Pb5Se4Te (space group C2/m), (100) surface, 12.6 Å film by PBEsol -> mean distance to the closest neighbouring atom 2.896 Å, film thickness measured between the outermost atomic centers 11.18 Å, minimum distance between any two atoms 2.807 Å